First-principles data

Task: estimate the HSE06 result for the complex formed by a Zn-on-Ga antisite and W on the In site in InGaZnO4 (P2/m) (Ga and Zn ordered in rows, charge 0, spin 1, on the In site with 6 O at a mean 2.19 Å, about Cs symmetry, nucleus: In with 6 O at 2.14 to 2.24 Å, 3.34 Å from the atom with the most spin, mean of 2 alike) (remark: sensitive to the k-mesh).
Answer: quadrupolar coupling constant C_Q of ¹¹⁵In 154 MHz, asymmetry parameter η 0.61, ∫(ρ↑ − ρ↓) dV over the atom's Voronoi cell 0.017 electrons, local s-channel spin population (PAW-sphere projection) 0.016 electrons, N_p↑ − N_p↓ in the atom's PAW sphere 0.004 electrons and d-orbital spin population in the atom's PAW sphere 0.001 electrons

Task: estimate the HSE06 result for the complex formed by Zr on the In site and Mg on the In site in bixbyite In2O3 (charge +1, spin 1/2, on the In site with 6 O at a mean 2.18 Å and the In site with 6 O at a mean 2.19 Å, about C1 symmetry, nucleus: In with 6 O at 2.12 to 2.32 Å, 4.82 Å from the atom with the most spin).
Answer: quadrupolar coupling constant C_Q of ¹¹⁵In -93.3 MHz, asymmetry parameter η 0.76, ∫(ρ↑ − ρ↓) dV over the atom's Voronoi cell 0.000 electrons, local s-channel spin population (PAW-sphere projection) -0.002 electrons, N_p↑ − N_p↓ in the atom's PAW sphere -0.001 electrons and d-orbital spin population in the atom's PAW sphere 0.002 electrons